{"compound": "hafnium(III) nitride (HfN)", "space_group": "Fm-3m", "system": "V_Hf⁰ center, removed Hf referred to the pure element", "method": "r²SCAN", "remark": "not checked against measurements", "defect formation energy [eV]": 1.29}
{"compound": "Nb2N", "space_group": "P-31m", "system": "neutral N vacancy, the lowest of the inequivalent N sites, removed N referred to the pure element", "method": "RPBE on rescaled r²SCAN geometries", "remark": "not checked against measurements", "defect formation energy [eV]": 2.94}
{"compound": "titanium monosilicide (TiSi)", "space_group": "Pnma", "system": "V_Si⁰ center, removed Si referred to the pure element", "method": "r²SCAN", "remark": "not checked against measurements", "defect formation energy [eV]": 2.84}
{"compound": "tantalum heminitride (Ta2N)", "space_group": "P-31m", "system": "V_Ta⁰ center, removed Ta referred to the pure element", "method": "r²SCAN+rVV10 on rescaled r²SCAN geometries", "remark": "not checked against measurements", "defect formation energy [eV]": 2.65}
{"compound": "ruthenium monoaluminide (RuAl)", "space_group": "Pm-3m", "system": "V_Al⁰ center, reconstructed, with one Ru atom moved from its own site to a site of Al, removed Al referred to the pure element", "method": "r²SCAN+rVV10 on rescaled r²SCAN geometries", "remark": "not checked against measurements", "defect formation energy [eV]": 3.97}
{"compound": "metallic silver (Ag)", "space_group": "Fm-3m", "system": "V_Ag⁰ center", "method": "r²SCAN", "remark": "not checked against measurements", "defect formation energy [eV]": 0.80, "experimental value": "Ag (Fm-3m): vacancy formation energy = 1.09 eV (single vacancy, bulk and X-ray expansion)"}
{"compound": "TaN", "space_group": "P-6m2", "system": "neutral N vacancy, removed N referred to the pure element", "method": "r²SCAN+rVV10 on rescaled r²SCAN geometries", "remark": "not checked against measurements", "defect formation energy [eV]": 5.33}
{"compound": "Ta2C", "space_group": "P-3m1", "system": "neutral C vacancy, removed C referred to the pure element", "method": "r²SCAN+rVV10 on rescaled r²SCAN geometries", "remark": "not checked against measurements", "defect formation energy [eV]": 3.63}